[GGA-PBEsol] inverse spinel MgGa₂O₄ [Imma], point defect V_O⁰ (next to 3 Ga and 1 Mg), 28-atom cell: average nearest-neighbor outward relaxation at the defect site = -0.032 Å, max. displacement of host atoms = 0.257 Å
[GGA-PBE] Pt₂Al₃ [P3̄m1], point defect V_Al⁰ (6-fold site), 30-atom cell: average nearest-neighbor outward relaxation at the defect site = -0.034 Å, max. displacement of host atoms = 0.040 Å
[r²SCAN] ordered Sn₀.₂₅Si₀.₇₅O₂ [Cmmm], point defect V_O⁰ (next to 1 O, 2 Si and 1 Sn), 24-atom cell: average nearest-neighbor outward relaxation at the defect site = -0.208 Å, max. displacement of host atoms = 0.769 Å
[r²SCAN] ordered Ga₀.₄Al₀.₆Sb [Cm], point defect V_Sb⁰ (site 2 of 5), 30-atom cell: average nearest-neighbor outward relaxation at the defect site = -0.311 Å, max. displacement of host atoms = 0.817 Å
[GGA-PBEsol] SnGa4Se7 [Pc], neutral Ga vacancy (site 3 of 4), 24-atom cell: average nearest-neighbor outward relaxation at the defect site = -0.167 Å, max. displacement of host atoms = 1.399 Å
[GGA-PBE] AuGa8Sb [C2], neutral Ga vacancy (3-fold site), 30-atom cell: average nearest-neighbor outward relaxation at the defect site = -0.079 Å, max. displacement of host atoms = 1.118 Å
[GGA-PBEsol] GaAlN2 [P3m1], neutral Ga-on-Al antisite, under -2% of biaxial strain in the (0001) plane, 36-atom cell: average nearest-neighbor outward relaxation at the defect site = 0.046 Å, max. displacement of host atoms = 0.056 Å
[rev-vdW-DF2] SnBiSbTe₄ [R3m], point defect V_Te⁰ (next to 3 Sb), 28-atom cell: average nearest-neighbor outward relaxation at the defect site = -0.095 Å, max. displacement of host atoms = 0.140 Å
[GGA-PBE] AlBN₂ [Cm], point defect V_B⁰ (site 1 of 2), 32-atom cell: average nearest-neighbor outward relaxation at the defect site = 0.217 Å, max. displacement of host atoms = 0.309 Å
[GGA-PBE] TaNbO₅ [Pm], point defect V_Nb⁰, 28-atom cell: average nearest-neighbor outward relaxation at the defect site = 0.329 Å, max. displacement of host atoms = 1.408 Å
[GGA-PBEsol] InGaO3 [R-3], neutral Ga-on-In antisite, 40-atom cell: average nearest-neighbor outward relaxation at the defect site = -0.110 Å, max. displacement of host atoms = 0.155 Å
[GGA-PBEsol] LiFeF₃ [P2₁3], point defect V_Li⁰, 40-atom cell: average nearest-neighbor outward relaxation at the defect site = 0.204 Å, max. displacement of host atoms = 0.216 Å